Computed values

Compound & Space group & System & Functional & Result \\
\hline
TiTa3SiB & Aem2 & - & DFT-r2SCAN & net moment 0.00 μB per atom \\
NiO(OH) & Cm & - & r2SCAN+U & largest atomic moment 1.01 μB; magnetisation 0.35 T \\
CeCoSi (cerium cobalt silicide) & Pnma, no. 62 & - & DFT-r2SCAN & net moment 0.27 μB per atom \\
NaFe$_{2}$AsN & Cmcm, no. 63 & - & DFT-r2SCAN & volume 14.6 Å³ per atom \\
CdIBr & R3m, no. 160 & - & r2SCAN+D4 & density 5.36 g/cm³; energy above competing phases 16 meV/atom \\
LiCu3O3 & P4/mmm & - & DFT-PBE & volume 10.1 Å³ per atom \\
Na$_{2}$FeO(PO$_{4}$) & Pbcn, no. 60 & - & DFT-r2SCAN & calculated band gap 1.56 eV \\
KAg$_{2}$VSe$_{4}$ (potassium silver vanadium selenide) & I$\bar{4}$2m, no. 121 & - & DFT-PBE & volume 27.9 Å³ per atom \\
Sr$_{3}$Mn$_{4}$Rh$_{2}$As$_{6}$ (strontium manganese rhodium arsenide) & I4/mmm, no. 139 & - & DFT-r2SCAN & density 5.94 g/cm³; energy above competing phases 9 meV/atom; cohesive energy 4.00 eV/atom; states at Fermi level 0.33 per eV per atom \\
BeMnCl$_{4}$ (beryllium manganese chloride) & Cmcm, no. 63 & double counting: following, kelvin: 600 & PBEsol+DMFT at 600 K & magnetic ions' share of the states at the poorer edge of the gap by DMFT, taken as 0 if there is no gap or a wide band sets it 0.0 %; mean lasting moment of the Mn atoms by DMFT 4.9 μB \\
U$_{4}$Se$_{3}$S$_{5}$ & Pm, no. 6 & - & DFT-r2SCAN & volume 22.0 Å³ per atom \\
MgFeO$_{3}$ (magnesium iron oxide) & R3, no. 146 & - & DFT-r2SCAN & density 4.42 g/cm³; cohesive energy 5.01 eV/atom \\